Calculated properties

* B on Si's site with added H near the interface of SiO2 on Si0.75Ge0.25(001) strained to Si, 3.5 Å into the Si0.75Ge0.25 from interface 1: TASK (remark: one site in one model; one charge is only metastable; its depth differs with its charge; the same calculation in HSE06 missed its lab check) trap energy E_T − E_V for the -1/-2 transition, with respect to the Si0.75Ge0.25 valence band 1.36 eV